Computed values

EAM (force field) predicts that Al4 Ni3 Pb4 Pd1 (space group P-43m) has a volume per atom of 22.3 A^3/atom.
r²SCAN+D3(BJ)-ATM gives Ba4SbTe2Cl (space group I4/mmm) a volume per atom of 41.9 A^3/atom.